Within LAK on r²SCAN geometries, an O atom (bonded to 2 In and 1 Ga; 3.77 Å from the defect) at an O vacancy (charge +2; the missing O was bonded to 1 Ga and 2 Zn; nearest metals Zn at 1.9 Å, Zn at 2.0 Å, Ga at 2.2 Å, Zn at 3.3 Å and Ga at 3.5 Å) in amorphous InGaZnO4 of low density (5.24 g/cm³) (remark: such values missed their lab check; a learned potential made the glass; the sign means little, as η is near 1) is found to have a ¹⁷O NMR quadrupolar coupling parameter C_Q of -3.33 MHz.